Computed values

At the G0W0@r2SCAN (with r2SCAN's spin-orbit coupling added) level, SnCa2GeTe4 [Pm] shows a calculated least direct gap by G0W0 with spin-orbit coupling of 0.97 eV and a calculated excess of the least direct gap over the band gap by G0W0 with spin-orbit coupling of 0.00 eV. At the vdW-DF3-opt2 level, Bi8Te [Pnma] shows a calculated band gap of 0.00 eV. According to a fit to the RPA's screening (on r2SCAN's bands), Sc2BiCsO6 [R-3] has an inverse range of the screening of 1.24 Å⁻¹. According to DFT-r2SCAN, ReWB [P4/mbm] has a magnetic moment of 0.00 μB/atom. According to DFT-r2SCAN, MgSiAs2 (001) [P41212] has a surface energy of 0.60 J/m2. According to DFT-HSE06, NbSrNa5P4 [Cmc21] has a calculated band gap of 2.13 eV. According to Meep, on r2SCAN+rVV10, In4Hg2P5Se [Cm] has a contrast of the mask's dense lines of 92.9 % and a mask's difference in best focus between two pitches of 8.9 nm. At the DFT-r2SCAN level, the (11-1) surface of Ba2GeO4 [P21/c] shows a surface energy of 0.74 J/m2. At the DFT-HSE06 level, TiSc2O5 [Cm] shows a calculated band gap of 5.02 eV. According to DFT-r2SCAN, Cs2AgNbTe4 [Fddd] has a calculated band gap of 1.50 eV. At the DFT-HSE06 level, NH4AlGeO4 [Cc] shows a calculated least direct gap of 5.79 eV. According to DFT-r2SCAN, PtSe [P42/mmc] (temperature: 300) has a lattice thermal conductivity along c at 300 K by the Boltzmann equation in r2SCAN of 34.51 W/(m K) and a rise in the lattice thermal conductivity in r2SCAN at 300 K with one isotope of each element of 2.6 %. At the r2SCANh level, TaIrO4 [P21212] (remark: without LO-TO splitting) shows a highest zone-center phonon of 832 cm-1. According to the Bethe-Salpeter equation for an X-ray absorption spectrum (on r2SCAN's bands), HgCu2GeTeS3 [Cm] (remark: at one of S's 2 sites) has a cross-section at the first peak of the S K edge by the Bethe-Salpeter equation of 0.27 Mb. According to vdW-DF-cx, AlYSi [Cmcm] has a magnetic moment of 0.00 μB/atom. According to r2SCAN with the gap of HSE06, with independent particles, Ca2TeBrCl [R3m] has a film's extinction coefficient k at 193 nm of 1.00 and a film's refractive index n at 193 nm of 2.41.